{"formula": "bare (-111) surface of monoclinic HfO2", "case": "C atom (in C11H10Co2O5; bonded to 2 C and 2 Co) of the adsorbed product of the step CCTBA → CO* + C11H10Co2O5* (CCTBA dissociates at its Co-C bond), areal coverage of 0.76 per square nanometer", "xc": "r2SCAN ΔSCF on r2SCAN+rVV10 geometries", "remark": "its lab check passed, but had no case like this; the product may have lower forms", "core-level C 1s binding energy (from the vacuum level of the adsorbate-free surface, calibrated to one measured line) [eV]": 289.67}
{"formula": "bare monoclinic ZrO2(-111)", "case": "C atom (in C3H7O; bonded to H, O and 2 C) of reacted Ti(OiPr)4 (split into C9H21O3Ti (on O and Zr) and C3H7O (on Zr)), coverage 0.56 per nm²", "xc": "HSE06 ΔSCF on r2SCAN+rVV10 geometries", "remark": "its lab check passed, but had no case like this; other products may be lower", "core-level C 1s binding energy (from the vacuum level of the adsorbate-free surface, calibrated to one measured line) [eV]": 291.10}
{"formula": "TMS-functionalized α-cristobalite SiO2(101) with 2.4 O-TMS and 2.4 OH per nm²", "case": "C atom (in a molecule with no bond to the surface; bonded to 3 H and C; one of 4 alike) of intact adsorbed Hf(NEtMe)4, areal coverage of 0.61 per square nanometer", "xc": "HSE06 ΔSCF on r2SCAN+rVV10 geometries", "remark": "its lab check passed, but had no case like this; one of several forms of this termination", "core-level C 1s binding energy (from the vacuum level of the adsorbate-free surface, calibrated to one measured line) [eV]": 289.33}